According to r²SCAN+rVV10, a tetragonal P4mm BaTiO3(001) slab between two TiC(001) contacts held at the same potential (17 cation planes thick, ending in BaO, rock-salt TiC strained to fit the film, abrupt single-domain model, planes counted from the interface that the polarization points away from) (remark: not checked against measurements; the electrode is strained by up to 8.2%) has a cation–anion polar displacement along the film normal in cation plane 13 of 0.13 Å, a cation–anion polar displacement along the film normal in cation plane 14 of 0.15 Å, a cation–anion polar displacement along the film normal in cation plane 15 of 0.14 Å, a cation–anion polar displacement along the film normal in cation plane 16 of 0.14 Å and a cation–anion polar displacement along the film normal in cation plane 17 of 0.13 Å.
At the r²SCAN+rVV10 level, a short-circuited metal-ferroelectric-metal capacitor of P4mm PbTiO3(001) with RuO2-terminated SrRuO3(001) as the metal (21 cation planes thick, ending in PbO, cubic perovskite SrRuO3 strained to fit the film, abrupt single-domain model, planes counted from the interface that the polarization points away from) (remark: not checked against measurements) shows a cation–anion polar displacement along the film normal in cation plane 13 of 0.36 Å, a cation–anion polar displacement along the film normal in cation plane 14 of 0.28 Å, a cation–anion polar displacement along the film normal in cation plane 15 of 0.36 Å, a cation–anion polar displacement along the film normal in cation plane 16 of 0.28 Å, a cation–anion polar displacement along the film normal in cation plane 17 of 0.36 Å and a cation–anion polar displacement along the film normal in cation plane 18 of 0.28 Å.